We ran PET-OMat-S (machine-learned potential) on In3GaAl2Sb6 (space group P3m1, #156) (-0.5% biaxial strain in the (11-20) plane) and found that its volume is 33.1 Å3/atom.